First-principles data

When the (110) facet of Hf2ZrNi in #123 (film thickness 4.5 Å) is calculated with r²SCAN, the calculated energy gap is 0.00 eV.
When a (001) thin film of HfGe (about 10 Å thick, with lead in place of the outermost germanium) is calculated with HSE, the calculated energy gap is 0.00 eV.
When the (110) facet of Heusler VNi2Al (film thickness 6.1 Å) is calculated with mBEEF, the calculated energy gap is 0.00 eV. In experiments on bulk VNi2Al (Heusler, Fm-3m), the band gap is 0 eV (a metal, no gap).
When the (100) facet of LaYBC2 in #107 (film thickness 5.6 Å) is calculated with GGA-PBEsol, the calculated energy gap is 0.00 eV.